Computed values

crystal; symmetry; case; method; remark; result; expt.
K2NiF4-type Ba2RuO4 (001); I4/mmm; t_film = 6.7 Å; DFT (PBEsol); -; density of electronic states g(E) within roughly 0.2 eV on either side of the Fermi level 0.600 states/eV per atom; -
orthorhombic Hf1 O4 Ti1; Pmma; N replacing O (N_O) (next to 3 Hf), doped with 12.5% nitrogen; DFT (PBE); -; "net magnetic moment of the simulation cell (spin only) 1 Bohr magnetons; largest single-site spin moment (m_max) 0.625 Bohr magnetons"; -
Al3P2As; Imm2; Ga substituting for Al (next to 1 As and 3 P), 1 in 15; HSE06@PBE; -; "computed max. energy gap near EF 2.111 eV; computed energy gap between occupied and unoccupied states 2.111 eV"; -
trigonal Mo2 S1 Se1 Te2; P3m1; neutral Te on the S site (Te_S), 24-atom supercell, elemental reference states; MACE-MPA-0+D3(BJ) (machine-learned potential); -; ΔEf 0.87 eV; -
LiFeP; P4/nmm; (100) surface, 5.5 Å film; DFT (r2SCAN); doubtful; density of electronic states g(E) within roughly 0.2 eV on either side of the Fermi level 0.710 states/eV per atom; -
hexagonal N1 W1 (10-10); P63mc; t_film = 7.6 Å; DFT (PBE); -; "average nearest-neighbor distance 1.985 Å; film thickness measured between the outermost atomic centers 5.968 Å; shortest interatomic distance 1.930 Å"; -
Be2Cd4ZnHgSe8; Cm; -; PW91; -; mean atomic volume 25.7 Å³/atom; -
wurtzite ZnO; P63mc; neutral O vacancy, 36-atom cell; DFT (PBE); -; "computed max. energy gap near EF 1.581 eV; computed energy gap between occupied and unoccupied states 1.581 eV"; undoped ZnO (wurtzite, P63mc): band gap 3.2 eV
orthorhombic Ni2Si (100); -; t_film = 10.0 Å; MACE-MPA-0 (machine-learned potential); -; surface energy γ 1.90 J/m^2; -
YAP (YAlO3); -; -; DFT (r2SCAN); -; "computed max. energy gap near EF 6.259 eV; computed energy gap between occupied and unoccupied states 6.259 eV"; -
fluorite-type CoSi2 (111); -; t_film = 12.3 Å; DFT (PBEsol); -; surface energy γ 1.72 J/m^2; -
orthorhombic B1 Co1 Fe1 (110); Fmmm; t_film = 7.1 Å; DFT (r2SCAN); -; "density of electronic states g(E) within roughly 0.2 eV on either side of the Fermi level 0.592 states/eV per atom; electron spin polarization in an energy window around EF -43.17 %; largest single-site spin moment (m_max) 2.838 Bohr magnetons"; -
orthorhombic Br3 Cu1 Rb1 (010); Pbcn; t_film = 18.3 Å; DFT (r2SCAN); "not the ground state; doubtful: it includes the strain energy of another functional's geometry"; surface energy γ 0.10 J/m^2; -
Ga3B4As7; Cm; -; DFT (LDA); doubtful; computed energy gap between occupied and unoccupied states 0.410 eV; -
β-PbO; -; 2D slab, 1L; PBE+D3(BJ); -; "average nearest-neighbor distance 2.240 Å; height difference Δz between the highest and lowest atoms 2.725 Å; lattice parameter a 4.764 Å; b-axis length 5.615 Å"; -
monoclinic As2 In6 N1 P1 Sb2; Cm; -; PET-MAD-S 1.6 (machine-learned potential); -; bulk modulus 57 GPa; -
anatase HfO2 (001); -; t_film = 10.6 Å; PW91; -; CBM depth below vacuum 2.43 eV; HfO2 (phase not stated): electron affinity 2.5 eV
Rb4GaVF12; P-3m1; neutral Rb interstitial, 36-atom cell; DFT (PBEsol); -; displacement d_max of the most displaced host atom 1.298 Å; -
monoclinic Ni1 Pd1 Si2 (010); P21/m; t_film = 10.2 Å; SevenNet-0 (machine-learned potential); -; surface energy γ 1.10 J/m^2; -
brucite MgH2O2; P-3m1; 2D slab, layer count 3; rev-vdW-DF2; -; harmonic mean of the directional hole effective masses 1.010 m_0; -
NaCrSe2; R-3m; -; RPBE; -; largest single-site spin moment (m_max) 3.314 Bohr magnetons; ordered moment 2.36 μB (for Cr, powder neutron diffraction)
monoclinic Al1 Ga1 In1 N3 (100); P21; t_film = 9.8 Å; r²SCAN+D3(BJ); -; ionisation energy 5.62 eV; -
trigonal S1 Sn3 Te2 (10-10); P-3m1; t_film = 15.0 Å; DFT (LDA); -; ionisation energy 4.48 eV; -
orthorhombic C1 Ge3 Si2; Imm2; neutral C vacancy (V_C), 30-atom supercell, elemental reference states; DFT (PBE); doubtful: it includes the strain energy of another functional's geometry; ΔEf -0.73 eV; -
rhombohedral Mg1 Sb1 Se3; R-3; 2D slab, layer count 2; PBE+D3; -; CBM depth below vacuum 5.00 eV; -
orthorhombic Al2 Mg1 O4; Imma; Zn replacing Al (Zn_Al) (6-fold site), site fraction 1/8; DFT (PBEsol); -; "net magnetic moment of the simulation cell (spin only) 0.997 Bohr magnetons; largest single-site spin moment (m_max) 0.127 Bohr magnetons"; -
rock-salt MgS; Fm-3m; (001) surface, 10.4 Å film; DFT (PBE); -; computed E_gap 2.96 eV; -
trigonal Cd1 O2 Zn1; P3m1; In replacing Cd (In_Cd), site fraction 1/9; DFT (PBE); -; "lattice parameter a 3.449 Å; unit-cell parameter c 5.688 Å; average of the 4 shortest interatomic distances from the doping site 2.095 Å; lattice volume change on a per-atom basis 0.110 %"; -
trigonal Al1 As3 Ga1 In1 (11-20); P3m1; t_film = 6.2 Å; DFT (PBEsol); -; ionisation energy 5.14 eV; -
orthorhombic Mo1 Si2 Ti1; Pmn21; -; PET-MAD-S 1.6 (machine-learned potential); doubtful: it relaxed to a cell whose proportions differ from the given one's by over 8%; bulk modulus 175 GPa; -
TiMo3N4; P-6m2; Mn substituting for Mo (site 2 of 2), 1 in 12; hybrid DFT (HSE06); -; "net magnetic moment of the simulation cell (spin only) 2.122 Bohr magnetons; largest single-site spin moment (m_max) 3.598 Bohr magnetons"; -
trigonal Hf1 Zr1; P-3m1; -; DFT (LDA); -; computed E_gap 0.00 eV; -